{"compound": "WO3", "space_group": "Pm-3m", "system": "+3% biaxial strain in the (001) plane", "method": "PBE", "remark": "without LO-TO splitting", "highest-frequency Γ mode without LO–TO splitting [1/cm]": 536}